* rhombohedral dibismuth tritelluride (space group R-3m), titanium-for-bismuth substitution: DD-RSH-CAM distance between Ti and its nearest neighbor Te in the 0 charge state 2.88 Å, Ti dopant offset from the lattice site at q = 0 0.25 Å, distance between Ti and its nearest neighbor Te in the -1 charge state 2.98 Å, Ti dopant offset from the lattice site at q = -1 0.19 Å